Calculated properties

Q: What does r2SCAN meta-GGA give for F impurity in the Σ5 (001) twist GB of fcc Cu (substituting on the most compressed Cu site, one solute atom per 0.64 nm²) (remark: this method missed its lab check)?
A: The segregation energy from substitutional solution in bulk copper (negative when the solute is bound) is -0.07 eV.